Calculated properties

Within rSCAN, tetragonal MgCdTe2 (No. 115) is found to have a theoretical bandgap energy of 2.03 eV.
Within GGA-PBEsol, orthorhombic LiLaCdSb2 (No. 47) is found to have a volume per atom of 25.2 Å3/atom.
Within MACE-MPA-0 (machine-learned potential), trigonal YLuO3 (No. 156) (superlattice, 1/1 stacking) is found to have a volume per atom of 13.3 Å3/atom.
Within HSE06@PBE, a two-dimensional structure of PtTe2 is found to have an EA of 3.94 eV.
WCo2Al (P4/mmm) was studied in GGA-PBE, where its density of electronic states g(E) within roughly 0.4 eV on either side of the Fermi level equals 1.043 states/eV per atom.
CsSnClIBr (Pmmm) (1 + 1 superlattice) was studied in SevenNet-l3i5 (machine-learned potential), where its volume per atom equals 41.4 Å3/atom.
trigonal YInAlN3 (No. 156) was studied in SevenNet-0 (machine-learned potential), where its C44 equals 82.70 GPa, its maximum zone-centre vibrational frequency of the computational cell equals 570.0 1/cm, its VRH Poisson's ratio equals 0.330, its polycrystalline P-wave velocity equals 6.632 km/s, its shear sound speed (polycrystalline) equals 3.338 km/s and its θD from the mean sound velocity equals 485.1 K.
Within SevenNet-0 (machine-learned potential), SnPbGeSi (Pmm2) (3 + 3 superlattice) is found to have a volume per atom of 30.7 Å3/atom.
Within LDA, a two-dimensional structure of In2SeS is found to have a theoretical direct band gap of 1.713 eV.
hexagonal SnSiC2 (No. 186) was studied in GLLB-SC, where its average electron effective mass equals 0.33 m₀.
CuNiInSb (P21) (2 + 2 superlattice) was studied in GGA-PBE, where its density of electronic states g(E) within roughly 0.4 eV on either side of the Fermi level equals 0.405 states/eV per atom.
Within r²SCAN, trigonal Ag3Au3InSn (No. 156) (superlattice, 2/2 stacking) is found to have a volume per atom of 18.7 Å3/atom.
cubic Ca3Pb (No. 221) was studied in GGA-PBE (remark: doubtful), where its density of electronic states g(E) within roughly 0.4 eV on either side of the Fermi level equals 0.357 states/eV per atom.
Within optB86b-vdW, trigonal MnFeNi2Ge2 (No. 164) (superlattice, 1/1 stacking) is found to have a density of electronic states g(E) within roughly 0.4 eV on either side of the Fermi level of 0.792 states/eV per atom, an electron spin polarization in an energy window around EF of -32.24 % and a largest local magnetic moment (spin contribution) of 2.950 μB.
MoSTe (P63mc) was studied in rev-vdW-DF2, where its volume per atom equals 21.6 Å3/atom.
Within PET-OMAD-S (machine-learned potential), tetragonal Hf4CN (No. 119) is found to have a ΔEf of -1.03 eV/atom.
Within PET-MAD-S 1.6 (machine-learned potential), monoclinic GaAlSb2 (No. 8) is found to have a shear sound speed (polycrystalline) of 2.358 km/s and a θD from the mean sound velocity of 253.6 K.
In3As2P (P3m1) was studied in PET-OMAD-S (machine-learned potential), where its ΔEf equals -0.19 eV/atom.
rhombohedral SnGeTe2 (No. 160) (superlattice, 2/2 stacking) was studied in GGA-PBEsol, where its mass density equals 6.490 g/cc, its mean NN distance equals 2.959 angstrom, its cell parameter a equals 4.296 angstrom, its unit cell dimension c equals 42.89 angstrom, its mean interatomic distance between germanium and its 6 nearest neighbouring atoms equals 2.989 angstrom and its mean interatomic distance between tin and its 6 nearest neighbouring atoms equals 3.135 angstrom.
Within HSEsol, a two-dimensional structure of BiSbTe3 (bilayer, one layer rotated by 180°, Te over deeper-lying Te) (remark: doubtful) is found to have an ionization potential of 5.15 eV.
Within GGA-PBE, tetragonal Ti2CoCu (No. 129) is found to have a cell parameter a of 3.053 angstrom, a unit cell dimension c of 12.01 angstrom, a mass density of 6.475 g/cc, a mean NN distance of 2.565 angstrom and a mean interatomic distance between cobalt and its 14 nearest neighbouring atoms of 2.762 angstrom.
cubic Be4CuCd (No. 216) was studied in SevenNet-0 (machine-learned potential), where its ΔEf equals 0.02 eV/atom.
SrPdPt (Imma) (1 + 1 superlattice) was studied in GGA-PBE, where its density of electronic states g(E) within roughly 0.4 eV on either side of the Fermi level equals 0.515 states/eV per atom.
Within GGA-PBEsol, In3AlPNSb2 (Pmm2) (1 + 1 superlattice) is found to have a ΔEf of 0.00 eV/atom.